First-principles data

Crystal & Space group & Method & Mean distance from the Y site to its 5 nearest neighbours [Å] \\
\hline
AlO$_{6}$ScY$_{2}$ & C2/m, #12 & HSE06 hybrid DFT & 2.292 \\